Computed values

We ran PET-OMat-S (machine-learned potential) on Sn3GeTeSe3 (space group Cm) and found that its maximum phonon frequency at Γ (simulation cell) is 166.3 cm⁻¹ and its energy of mixing ΔE_mix (reference states: Sn₃GeTe₄ and Sn₃GeSe₄, both in space group R3m) is 9.393 meV/atom.
We ran CHGNet 0.3.0 (machine-learned potential) on Li₂MnFeAs₂O₈ (space group #26) (remark: not the ground state) and found that its maximum phonon frequency at Γ (simulation cell) is 756.6 cm⁻¹ and its energy of mixing ΔE_mix (reference states: LiMnAsO₄ and LiFeAsO₄, both in space group Pnma) is -0.429 meV/atom.
We ran r2SCAN meta-GGA on Li₂TaNbO₆ (space group #146) and found that its maximum phonon frequency at Γ (simulation cell) is 902.5 cm⁻¹ and its energy of mixing ΔE_mix (reference states: LiNbO₃ and LiTaO₃, both in space group R3c) is 1.969 meV/atom.
We ran r2SCAN meta-GGA on Sn₃PbS₄ (space group #221) and found that its maximum phonon frequency at Γ (simulation cell) is 134.3 cm⁻¹.
We ran SevenNet-0 (machine-learned potential) on Ta₂Ti₂P₃N (space group #139) and found that its maximum phonon frequency at Γ (simulation cell) is 395.3 cm⁻¹.
We ran GGA-PBEsol on Ce3HfO8 (space group Pm-3m) and found that its maximum phonon frequency at Γ (simulation cell) is 605.3 cm⁻¹.
We ran GGA-PBEsol on a sheet of PtSeS and found that its maximum phonon frequency at Γ (simulation cell) is 334.1 cm⁻¹.
When In₄As₂PSb (space group #111) is calculated with GFN1-xTB (tight binding), the maximum phonon frequency at Γ (simulation cell) is 317.3 cm⁻¹ and the energy of mixing ΔE_mix (reference states: In₄P₃Sb and In₄As₃Sb, both in space group P-43m) is -9.904 meV/atom.